{"compound": "amorphous HfO2 with 6.7 OH per nm²", "system": "reaction O-H* + SiMe2(nOct)(NMe2) → O-SiMe2(nOct)* + HNMe2 (SiMe2(nOct)(NMe2) = (dimethylamino)dimethyl(octyl)silane), 2.39 nm² cell, gas at 10 Pa", "method": "transition-state theory on r2SCAN+rVV10", "remark": "this method missed its lab check on sticking probabilities; a lower path may exist; includes a rearrangement of the surface; one patch of a glass that a learned potential made", "Arrhenius activation energy of the reaction from the adsorbed state (250 °C) [eV]": 1.55, "log10 of the prefactor of the reaction from the adsorbed state in s⁻¹ (250 °C)": 10.1, "log10 of the rate constant of the reaction from the adsorbed state in s⁻¹ (250 °C)": -4.9}
{"compound": "(0001) surface of ruthenium with all fcc hollow sites occupied by hydrogen atoms", "system": "reaction RuCp2 → C10H9Ru* + H* (by C-H scission; RuCp2 = bis(cyclopentadienyl)ruthenium), 1.01 nm² cell, gas at 10 Pa", "method": "transition-state theory on optB88-vdW//r2SCAN+rVV10", "remark": "r2SCAN+rVV10 missed its lab check on sticking probabilities; another reaction may be faster", "Arrhenius activation energy of the reaction from the adsorbed state (250 °C) [eV]": 1.44, "log10 of the rate constant of the reaction from the adsorbed state in s⁻¹ (250 °C)": -1.4, "log10 of the reverse rate constant in s⁻¹ (250 °C)": 11.2, "log10 of the reaction probability per collision (250 °C)": -12.0}
{"compound": "clean (100) surface of TiN", "system": "reaction SiH3(NSi2H6) → SiH2(NSi2H6)* + H* at a full inhibitor layer of aniline (bound by aniline → C6H6N* + ½ H2; 4.5 per nm²), 1.78 nm² cell, gas at 10 Pa", "method": "transition-state theory on optB88-vdW//r2SCAN+rVV10", "remark": "not checked against measurements; its electronic state is in doubt; with estimated vibrations", "Arrhenius activation energy of the reaction from the adsorbed state (250 °C) [eV]": 1.83, "log10 of the rate constant of the reaction from the adsorbed state in s⁻¹ (250 °C)": -9.1}
{"compound": "SiO₂(101) (α-cristobalite, 4.9 single SiOH/nm²)", "system": "reaction Ru(PhEt)(Et-chd) → Ru(PhEt)* + Et-chd (with further changes of bonds; Ru(PhEt)(Et-chd) = (1-ethyl-1,4-cyclohexadiene)(ethylbenzene)ruthenium), 1.63 nm² cell, gas at 10 Pa", "method": "transition-state theory on ωB97M-V//r2SCAN+rVV10", "remark": "r2SCAN+rVV10 missed its lab check on sticking probabilities; a lower path may exist; other bonds change too; the saddle covers only part of the step; the saddle may be that of another motion; with estimated vibrations", "Arrhenius activation energy of the reaction from the adsorbed state (250 °C) [eV]": 1.81, "log10 of the rate constant of the reaction from the adsorbed state in s⁻¹ (250 °C)": -4.7, "log10 of the reverse rate constant in s⁻¹ (250 °C)": 7.5, "log10 of the reaction probability per collision (250 °C)": -14.2}
{"compound": "bare W(110)", "system": "reaction [C6H5N]H* + Hf(NMe2)4 → [C6H5N]Hf(NMe2)3* + HNMe2 (Hf(NMe2)4 = tetrakis(dimethylamido)hafnium) at a full inhibitor layer of aniline (bound by aniline → C6H6N* + ½ H2; 2.7 per nm²), 1.48 nm² cell, gas at 10 Pa", "method": "transition-state theory on rev-vdW-DF2//r2SCAN+rVV10", "remark": "not checked against measurements; with estimated vibrations", "Arrhenius activation energy of the reaction from the adsorbed state (250 °C) [eV]": 0.93, "log10 of the rate constant of the reaction from the adsorbed state in s⁻¹ (250 °C)": -0.4, "log10 of the reverse rate constant in s⁻¹ (250 °C)": 4.0, "log10 of the reaction probability per collision (250 °C)": -12.7}
{"compound": "bare molybdenum(110)", "system": "reaction [C4H9S]* + AlCl3 → Cl* + [C4H9S]AlCl2 at a full inhibitor layer of butanethiol (bound by BuSH → C4H9S* + ½ H2; 5.9 per nm²), 1.54 nm² cell, gas at 10 Pa", "method": "transition-state theory on rev-vdW-DF2//r2SCAN+rVV10", "remark": "not checked against measurements; from a constrained structure, not a true saddle; the products lie above the transition state; the top may be a constrained point on the way into the layer; with estimated vibrations", "Arrhenius activation energy of the reaction from the adsorbed state (250 °C) [eV]": 2.35, "log10 of the rate constant of the reaction from the adsorbed state in s⁻¹ (250 °C)": -10.0, "log10 of the reaction probability per collision (250 °C)": -23.1}
{"compound": "bare NiSi(010) surface, indexed in Pnma with b as the shortest axis", "system": "reaction RuCp2 → C10H9Ru* + H* (by C-H scission; RuCp2 = bis(cyclopentadienyl)ruthenium), 1.13 nm² cell, gas at 10 Pa", "method": "transition-state theory on r2SCAN+rVV10", "remark": "this method missed its lab check on sticking probabilities; a higher saddle may lie on the way; crowded by its periodic images; the adsorbed molecule has a nearly broken bond; the slab has a lower form; with estimated vibrations", "Arrhenius activation energy of the reaction from the adsorbed state (250 °C) [eV]": 1.38, "log10 of the prefactor of the reaction from the adsorbed state in s⁻¹ (250 °C)": 12.3, "log10 of the rate constant of the reaction from the adsorbed state in s⁻¹ (250 °C)": -1.0}
{"compound": "bare copper(111)", "system": "reaction Ru(C6H6)(chd) → C12H13Ru* + H* (by C-H scission; Ru(C6H6)(chd) = (benzene)(1,3-cyclohexadiene)ruthenium), 0.88 nm² cell, gas at 10 Pa", "method": "transition-state theory on rev-vdW-DF2//r2SCAN+rVV10", "remark": "this method missed its lab check on sticking probabilities", "Arrhenius activation energy of the reaction from the adsorbed state (250 °C) [eV]": 0.79, "log10 of the rate constant of the reaction from the adsorbed state in s⁻¹ (250 °C)": 5.0, "log10 of the reverse rate constant in s⁻¹ (250 °C)": 6.2, "log10 of the reaction probability per collision (250 °C)": -6.5}
{"compound": "hydroxylated monoclinic ZrO2(-111), with 4.5 bridging OH per nm², carrying the product of O-H* + MoO2(acac)2 → O-MoO2(acac)* + Hacac", "system": "reaction MoO2(acac)* + H2 → MoHO2* + Hacac, 1.33 nm² cell, gas at 10 Pa", "method": "transition-state theory on optB88-vdW//r2SCAN+rVV10", "remark": "not checked against measurements", "Arrhenius activation energy of the reaction from the adsorbed state (250 °C) [eV]": 1.47, "log10 of the rate constant of the reaction from the adsorbed state in s⁻¹ (250 °C)": -2.6, "log10 of the reverse rate constant in s⁻¹ (250 °C)": 8.3, "Arrhenius activation energy of desorption of the gaseous product (250 °C) [eV]": 0.72, "log10 of the rate constant of desorption of the gaseous product in s⁻¹ (250 °C)": 10.8, "log10 of the reaction probability per collision (250 °C)": -15.7}
{"compound": "native-oxide model for ruthenium consisting of a disordered RuO₂ layer on Ru(0001) with 3.8 OH per square nanometre", "system": "reaction O-H* + RuCp2 → O-Ru(C5H5)* + CpH (RuCp2 = bis(cyclopentadienyl)ruthenium), 1.57 nm² cell, gas at 10 Pa", "method": "transition-state theory on rev-vdW-DF2//r2SCAN+rVV10", "remark": "this method missed its lab check on sticking probabilities; its electronic state is in doubt; one patch of a glass that a learned potential made", "Arrhenius activation energy of the reaction from the adsorbed state (250 °C) [eV]": 1.40, "log10 of the rate constant of the reaction from the adsorbed state in s⁻¹ (250 °C)": -0.4, "log10 of the reverse rate constant in s⁻¹ (250 °C)": 5.6, "log10 of the reaction probability per collision (250 °C)": -9.6}
{"compound": "amorphous WO₃ with 4.1 OH/nm² (model of the native oxide on W)", "system": "reaction O-H* + Ru(EtCp)(dmpd) → O-Ru(EtCp)* + Hdmpd (Ru(EtCp)(dmpd) = (2,4-dimethylpentadienyl)(ethylcyclopentadienyl)ruthenium), 1.46 nm² cell, gas at 10 Pa", "method": "transition-state theory on optB88-vdW//r2SCAN+rVV10", "remark": "r2SCAN+rVV10 missed its lab check on sticking probabilities; a lower path may exist; one patch of a glass that a learned potential made; the saddle may be that of another motion", "Arrhenius activation energy of the reaction from the adsorbed state (250 °C) [eV]": 0.17, "log10 of the rate constant of the reaction from the adsorbed state in s⁻¹ (250 °C)": 11.2, "log10 of the reverse rate constant in s⁻¹ (250 °C)": 10.1, "log10 of the reaction probability per collision (250 °C)": 0.0}
{"compound": "clean, unfunctionalized surface of amorphous Al₂O₃", "system": "reaction HfCl4 → HfCl3* + Cl* at a full inhibitor layer of aniline (bound by aniline → C6H6N* + H*; 2.7 per nm²), less one molecule per cell,, 1.11 nm² cell, gas at 10 Pa", "method": "transition-state theory on r2SCAN+rVV10", "remark": "not checked against measurements; one patch of a glass that a learned potential made; with estimated vibrations", "Arrhenius activation energy of the reaction from the adsorbed state (250 °C) [eV]": 1.03, "log10 of the prefactor of the reaction from the adsorbed state in s⁻¹ (250 °C)": 13.1, "log10 of the rate constant of the reaction from the adsorbed state in s⁻¹ (250 °C)": 3.2, "log10 of the reverse rate constant in s⁻¹ (250 °C)": 3.3, "log10 of the forward rate per site in s⁻¹, ignoring the reverse reaction (250 °C)": 3.1}
{"compound": "bare cobalt(0001)", "system": "reaction Ru(chd)(CO)3 → C9H7O3Ru* + H* (by C-H scission; Ru(chd)(CO)3 = tricarbonyl(1,3-cyclohexadiene)ruthenium), 0.84 nm² cell, gas at 10 Pa", "method": "transition-state theory on r2SCAN+rVV10", "remark": "this method missed its lab check on sticking probabilities; a higher saddle may lie on the way; a lower path may exist; with estimated vibrations", "Arrhenius activation energy of the reaction from the adsorbed state (250 °C) [eV]": 0.38, "log10 of the prefactor of the reaction from the adsorbed state in s⁻¹ (250 °C)": 14.3, "log10 of the rate constant of the reaction from the adsorbed state in s⁻¹ (250 °C)": 10.6, "log10 of the reverse rate constant in s⁻¹ (250 °C)": 9.9, "log10 of the reaction probability per collision (250 °C)": 0.0}
{"compound": "amorphous TiO₂ with 4.1 OH per nm² after the reaction O-H* + MoO₂(acac)2 → O-MoO₂(acac)* + Hacac", "system": "reaction MoO2(acac)* + H2 → MoHO2* + Hacac, 1.46 nm² cell, gas at 10 Pa", "method": "transition-state theory on ωB97M-V//r2SCAN+rVV10", "remark": "not checked against measurements; a higher saddle may lie on the way; one patch of a glass that a learned potential made; the precursor's own reaction is doubtful", "Arrhenius activation energy of the reaction from the adsorbed state (250 °C) [eV]": 1.74, "log10 of the rate constant of the reaction from the adsorbed state in s⁻¹ (250 °C)": -5.0, "log10 of the reverse rate constant in s⁻¹ (250 °C)": 3.9, "log10 of the reaction probability per collision (250 °C)": -18.1}
{"compound": "hydroxylated hexagonal La2O3(0001), with 10.0 OH per nm²", "system": "reaction [C4H9S]* + Ru(EtCp)2 → EtCp* + [C4H9S]Ru(EtCp) (Ru(EtCp)2 = bis(ethylcyclopentadienyl)ruthenium) at a full inhibitor layer of butanethiol (bound by BuSH + OH* → C4H9S* + H2O; 5.8 per nm²), 1.20 nm² cell, gas at 10 Pa", "method": "transition-state theory on HSE06-D3(BJ)//r2SCAN+rVV10", "remark": "not checked against measurements; crowded by its periodic images; from a constrained structure, not a true saddle; the slab has a lower form; the surface has many forms, and lower ones may exist; with estimated vibrations", "Arrhenius activation energy of the reaction from the adsorbed state (250 °C) [eV]": 10.82, "log10 of the rate constant of the reaction from the adsorbed state in s⁻¹ (250 °C)": -91.5}
{"compound": "hydroxylated wurtzite ZnO(0001), with 5.6 bridging OH per nm²", "system": "reaction O-H* + Ru(EtCp)2 → O-Ru(EtCp)* + EtCpH (Ru(EtCp)2 = bis(ethylcyclopentadienyl)ruthenium) at a full inhibitor layer of butanethiol (bound by BuSH + OH* → C4H9S* + H2O; 5.5 per nm²), less one molecule per cell,, 1.44 nm² cell, gas at 10 Pa", "method": "transition-state theory on optB88-vdW//r2SCAN+rVV10", "remark": "not checked against measurements; from a constrained structure, not a true saddle; the polar slab has an unscreened field; with estimated vibrations", "Arrhenius activation energy of the reaction from the adsorbed state (250 °C) [eV]": 4.53, "log10 of the rate constant of the reaction from the adsorbed state in s⁻¹ (250 °C)": -30.7, "log10 of the reaction probability per collision (250 °C)": -42.6}
{"compound": "model native oxide of Cu: Cu₂O(100), bridging OH coverage 5.6 per nm²", "system": "reaction O-H* + HfCl4 → O-HfCl3* + HCl at a full inhibitor layer of 3-hexyne (bound by hexyne + H* → C6H11*; 2.8 per nm²), 1.43 nm² cell, gas at 10 Pa", "method": "transition-state theory on HSE06-D3(BJ)//r2SCAN+rVV10", "remark": "not checked against measurements; a higher saddle may lie on the way; an unconfirmed saddle; the rate leaves out the wait in a deeper state, so may be far too fast; with estimated vibrations", "Arrhenius activation energy of the reaction from the adsorbed state (250 °C) [eV]": 0.92, "log10 of the rate constant of the reaction from the adsorbed state in s⁻¹ (250 °C)": 4.2, "log10 of the reaction probability per collision (250 °C)": -0.5}
{"compound": "bare platinum(111)", "system": "reaction Ru(tmm)(CO)3 → C7H5O3Ru* + H* (by C-H scission; Ru(tmm)(CO)3 = tricarbonyl(trimethylenemethane)ruthenium) at a full inhibitor layer of 3-hexyne (bound by hexyne → C6H9* + ½ H2; 3.0 per nm²), 1.67 nm² cell, gas at 10 Pa", "method": "transition-state theory on optB88-vdW//r2SCAN+rVV10", "remark": "not checked against measurements; an unconfirmed saddle; with estimated vibrations", "Arrhenius activation energy of the reaction from the adsorbed state (250 °C) [eV]": 2.85, "log10 of the rate constant of the reaction from the adsorbed state in s⁻¹ (250 °C)": -15.7, "log10 of the reverse rate constant in s⁻¹ (250 °C)": 6.7, "log10 of the reaction probability per collision (250 °C)": -26.9}